Calculated properties

When a free-standing (100) film of 8 cation layers cut from non-polar orthorhombic (Pbcn) Hf0.5Zr0.5O2 (indexed on a 4.9 × 5.7 × 5.2 Å cell, Hf and Zr in alternate planes, bare) is calculated with one-shot HSE06 on r²SCAN+rVV10 orbitals and geometries (remark: not checked against measurements; it may have no barrier to the lower form; only metastable), the surface energy σ (mean of both faces) is 1.9 J/m^2 and the energy difference E − E_m (m: bulk monoclinic P21/c phase) is 518.4 meV per cation.